Ir(111)-(2×2) with 0.25 ML of O in fcc sites, surface Ir atom (bonded to 9 Ir, and to N of the adsorbate; 1.0 Å below the adsorbate-free surface's top heavy atom; one of 2 alike) beside intact adsorbed Sn(NMe2)4, adsorbed at a surface density of 0.98 × 10¹⁴ per cm²; PBEsol ΔSCF on r2SCAN+rVV10 geometries (remark: its lab check passed, but had no case like this; partly dissociated, with a bond stretched by over 18%); iridium 4f7/2 electron binding energy below the Fermi level after calibration against a single experimental peak 60.47 eV; Ir 4f7/2 binding energy shift relative to the substrate peak -0.34 eV